Simulation summary

Formula & Space group & System & Method & Remark & Result \\
\hline
Ru(acac)2(CO)2 adsorbed on Al-terminated RuAl(100) precovered with 4.3 C2H5 per nm² & - & 1.61 nm² cell, acac: acetylacetonate & r²SCAN+rVV10//rev-vdW-DF2 & the same calculation in rev-vdW-DF2 missed its lab check on clean surfaces & surface binding energy of the adsorbate, E$_b$ (negative if bound) -1.76 eV \\
H_i near the SiO$_2$/Si$_{0.75}$Ge$_{0.25}$(110) interface, Si$_{0.75}$Ge$_{0.25}$ strained to Si & - & within amorphous SiO$_2$, 4.3 Å off interface 1, attached to 1 Si in charge state q = +1, to 1 Si in charge state q = -1 & HSE & one site in one model; shallow levels aren't counted; its rebonding leaves an atom further out short of a bond & stable charge state at the VBM of Si$_{0.75}$Ge$_{0.25}$ 1 e; charge state with the lowest formation energy for E$_F$ at the CBM of Si$_{0.75}$Ge$_{0.25}$ -1 e \\
elemental rhodium & Fm$\bar{3}$m & Bi on Rh's site at the 1/2⟨110⟩ edge dislocation, slip vector 1/2⟨110⟩ on (111), line sense along ⟨112⟩, one defect per 9.3 Å of dislocation length & GGA-PBEsol & - & shortest bond length of Bi at the dislocation core 2.65 angstrom; net charge of Bi at the dislocation core from Löwdin population analysis 0.06 e; core-centre distance of the minimum-energy site 3.0 angstrom; excess Voronoi cell volume at its preferred segregation site in the solute-free core 6.7 % \\
Si(110), with one H on each top Si atom, after adsorbing 9.6 H per nm² & - & 1.25 nm² cell & r²SCAN+rVV10 & a rebuilt layer, which a real surface needn't reach & number of cleaved back bonds in the supercell 11 \\
molybdenum & Im$\bar{3}$m & Al-B pair (Al on Mo's site and interstitial B), 108-site cell, d$_{pair}$ = 3.51 Å, 2 host neighbors in common, CN(B–Mo) = 6 & r²SCAN & - & nearest B–Mo separation 1.98 angstrom \\
aqueous cleavage of the Si-P bond of SiH2(OH)-PH2 (a cluster model of phosphorus-doped silicon) by OH⁻ with N(CH3)4⁺ & - & 3 additional explicit water molecules, 1 M preassociated etchant, associative pathway & r²SCAN-D4/SMD//B3LYP-D4 & this method missed its lab check & Gibbs free energy barrier at 25 °C (largest rise from the reactants or any preceding minimum) 55.3 kJ/mol; per-bond log10 TST rate (rate in s⁻¹) for 1 M preassociated etchant at T = 25 °C 3.1 \\
H-covered 4H-SiC(11-20) & - & neutral Ga atom on Si's site, 1.07 nm² cell & HSE06-D3(BJ)//r²SCAN+rVV10 & its electronic state is in doubt; its k-points omit Γ, so the gap may be too wide & calculated gap of the thin slab with its surface states (with Ga in the fourth atomic layer) 0.41 eV; highest occupied level of the slab (with Ga in the fourth atomic layer, relative to vacuum) -5.78 eV; lowest unoccupied level of the slab (with Ga in the fourth atomic layer, relative to vacuum) -5.37 eV; calculated gap of the thin slab with its surface states (with Ga in the fifth atomic layer) 0.41 eV; highest occupied level of the slab (with Ga in the fifth atomic layer, relative to vacuum) -5.78 eV; lowest unoccupied level of the slab (with Ga in the fifth atomic layer, relative to vacuum) -5.37 eV \\
quartz (silicon(IV) oxide) & P3$_2$21 & substitutional Hg on the Si site (Hg$_{\mathrm{Si}}$), charge +1, spin 3/2, about C1 symmetry, nucleus: O with 1 Si at 1.62 Å and 1 Hg at 1.93 Å, 2.97 Å from the atom with the most spin & r²SCAN on HSE06 geometries & a lower, rearranged state exists; the ground state is unsure & oxygen-17 quadrupole coupling constant (QCC) -5.44 MHz; spin-up minus spin-down electron count in the atom's Voronoi cell 0.203 electrons \\
hexagonal lanthanum sesquioxide & - & substitutional Ti on the La site (Ti$_{\mathrm{La}}$), charge +2, spin 1/2, about Cs symmetry, nucleus: La with 7 O at 2.34 to 2.80 Å, 2.8 Å from the atom with the most spin, mean of 2 alike & HSE & the isotropic part lacks core polarization & ¹³⁹La isotropic hyperfine coupling constant -11.0 MHz; anisotropic HF constant b of ¹³⁹La (defined by A∥ = a + 2b) -1.00 MHz \\
LaF$_3$(0001) slab & - & ligand transfer F* + NbCl5 → Cl* + NbFCl4, which hands Cl to a top La atom (originally bonded to 9 F), 1.33 nm^2 surface supercell & transition-state theory on RPBE//r²SCAN+rVV10 & r2SCAN+rVV10 missed its lab check on barriers; a higher saddle may lie on the way; a lower path may exist & log10 of the rate per vacant site in s⁻¹ for barrier crossing from the gas phase, 1 Torr and 350 °C -10.4 \\
In-Ga-Zn oxide (amorphous, 3:2:1 metal atomic ratio) & - & O atom (bonded to 3 In and 1 Ga; 3.78 Å from the defect) at interstitial H (charge -1; as a hydroxyl; nearest metals Ga at 2.4 Å, Ga at 2.5 Å, Zn at 2.5 Å, In at 2.7 Å and In at 2.7 Å) & r²SCAN & such values missed their lab check; a learned potential made the glass; it may ionize in a larger cell; metals trap two of the electrons, and in HSE06 such forms are almost never as stable as charge +1; the sign means little, as η is near 1 & ¹⁷O NMR quadrupolar coupling parameter C_Q 1.46 MHz; quadrupole asymmetry parameter η 0.94 \\
amorphous In-Zn oxide (In:Zn = 5:1) & - & Zn atom (neighbours O at 1.93, 1.99, 2.01 and 2.05 Å; nearest metal In at 3.07 Å), defect-free, quenched sample 7 & r²SCAN ΔSCF & not checked against measurements; a learned potential made the glass & Zn 2p core-level binding energy shift relative to the Zn average in the defect-free film 0.21 eV \\
the aqueous cleavage of the Sn-O bond of SnF3-OSi(OH)3 (a cluster model of a silicate of Sn) by HF with H3O⁺ & - & 3 further explicit waters, etchant at 1 mol/L, its parts already together, a path on which the metal first binds the new group & LC-ωPBE-D3(BJ)/SMD//B3LYP-D4 & this method missed its lab check; the change with temperature is unreliable; the metal has fewer neighbors than in many solids, so may react far more easily than its film; the metal may hold too few waters; ωB97M-V's barriers on metals are below measured ones; forms with a further bridge, which can be much lower, were left out & per-bond log10 TST rate (rate in s⁻¹) for 1 M preassociated etchant at T = 80 °C 7.0 \\
amorphous Ga-Zn oxide (Ga:Zn = 5:1) & - & Ga atom (bonded to 4 O; 3.95 Å from the defect) at interstitial H (charge +1; as a hydroxyl; nearest metals Ga at 2.4 Å, Ga at 2.4 Å, Ga at 2.5 Å, Ga at 2.9 Å and Zn at 3.1 Å) & r²SCAN & such values missed their lab check; a learned potential made the glass & quadrupole interaction constant C_Q of the ⁷¹Ga nucleus -20.5 MHz; quadrupole asymmetry parameter η 0.53 \\
heavily Cd-doped GaAlAs$_2$ (P-4m2) with 6.25% substitution on the Ga sublattice (6.8×10²⁰ cm⁻³) & - & ordered alloy, periodically repeated neutral dopants, lattice constants fixed at the undoped r2SCAN values, no SOC & HSE06 on r²SCAN geometries & not checked against measurements & hole–dopant coupling strength (RMS matrix element × cell volume, Δk = 0.55 Å⁻¹, 0.21 eV from the VBM) 22 eV Å³ \\
F/AlN(0001) at θ = 0.75 F per surface Al & - & Si atom (bonded to 3 C and Cl) of intact adsorbed SiMe3Cl, at a coverage of 1.00/nm² & r²SCAN ΔSCF on r²SCAN+rVV10 geometries & not checked against measurements; the slab has an unscreened polarization field; at best metastable, as a reacted form is lower; a bond of the surface opens & Si 2p3/2 core-level shift with respect to Si bound to 3 C and Cl in gaseous trimethylchlorosilane 1.09 eV; initial-state contribution to the Si 2p3/2 core-level binding-energy shift relative to Si bonded to 3 C and Cl in gaseous SiMe3Cl 2.30 eV; final-state component of the Si 2p3/2 XPS shift relative to Si with 3 C and Cl neighbors in gaseous chlorotrimethylsilane -1.21 eV \\
α-AlF$_3$ (11$\bar{2}$0) & - & ligand transfer F* + B(CH3)3 → CH3* + BF(CH3)2, which hands CH3 to a top Al atom (originally bonded to 5 F), 1.39 nm^2 surface supercell & RPBE//r²SCAN+rVV10 & r2SCAN+rVV10 missed its lab check on barriers & intrinsic barrier from the adsorbed state 0.24 eV; E$_{TS}$ − E$_{separated}$ reactants 0.74 eV; reverse barrier from the adsorbed products 0.22 eV \\
In-Ga-Zn oxide (amorphous, 3:1:1 metal atomic ratio) & - & O atom (neighbours Ga at 1.83 Å (which has 4 O), Zn at 1.95 Å (4 O), In at 2.08 Å (5 O)), defect-free, melt-quenched sample 8, broadened by 1 eV, energy scale aligned to the experimental peak of ZnO & r²SCAN with a full core hole & not checked against measurements; a learned potential made the glass & X-ray absorption cross-section σ at O K-edge peak 1 of 3 0.92 Mb; O K-edge XAS peak cross-section (peak 2 of 3) 1.07 Mb; photoabsorption cross-section σ at the 3rd of 3 O K-edge peaks 0.46 Mb \\
polar o-phase (Pca21) HfO$_2$ (011) film with 8 layers of metal ions and vacuum on both sides & - & polar axis: c, cell area: 37 Å², adsorbed H$_2$O: 4 per face, H⁺ moved from positive to negative face: 1 & one-shot HSE06 on r²SCAN+rVV10 orbitals and geometries & not checked against measurements; some molecules are loosely bound and turn easily; sensitive to the arrangement of H; the k-mesh can miss a band edge & bulk-based EA of the negatively polarized surface 0.79 eV \\
Ru(CH3)Cp(CO)2 adsorbed on Ru(0001) precovered with 1.9 (Cp) per nm² & - & cell cross-section 1.59 nm^2 & rev-vdW-DF2 & - & net charge of the adsorbed species by Bader analysis -1.13 e; adsorption-induced work function shift Δφ -0.20 eV; maximum harmonic vibrational wavenumber of the adsorbate 3160 cm-1 \\
zinc-blende ZnS(110), with one H2S for each top Zn, a third of them split into SH and H & - & band of the S-H stretch of weakly hydrogen-bonded SH2 bonded to Zn (the 3rd highest in wavenumber of 4 such; one mode per cell), 1.2 nm² cell & r²SCAN+rVV10 & - & average interatomic distance in the bonds that stretch 1.368 angstrom; Cartesian interatomic force constant along the bond 20.2 eV/Å²; d$_{HB}$(H···S) 2.37 angstrom \\
OH/H-terminated GaAs(110) (one OH on each top-layer Ga, one H on each top-layer As) & - & C atom (in C2H6In; bonded to 3 H and In; one of 2 alike) of the adsorbed product of the step O-H* + InMe3 → O-InMe2* + CH4, at a coverage of 0.74/nm² & PBEsol ΔSCF on r²SCAN+rVV10 geometries & not checked against measurements; the surface is metastable, as it has a lower form; the product may have lower forms & C 1s core-level shift (CLS) referenced to C with 3 H and one In as bonded neighbors in the free TMIn molecule -1.16 eV \\
adsorbed SiH$_3$SiH$_2$SiH$_2$ on a NiSi(111) surface terminated by nickel and silicon and already carrying 1.9 acetylacetonate ligands per square nanometer & - & 1.54 nm² cell, acac: acetylacetonate & RPBE//rev-vdW-DF2 & the same calculation in rev-vdW-DF2 missed its lab check on clean surfaces; the clean surface's cell may differ in width & coverage-induced change in adsorption energy from the clean surface (positive if weaker) 0.31 eV \\
cubic diamond (carbon) & - & Al-vacancy pair (Al$_{\mathrm{C}}$–Vac$_{\mathrm{C}}$), spin magnetic moments of 1 and 0 μB in charge states -2 and -3, respectively & DD-r²SCAN & an unsure charge correction & (-2/-3) CTL above the VBM 3.77 eV; (-2/-3) CTL below the CBM 1.82 eV \\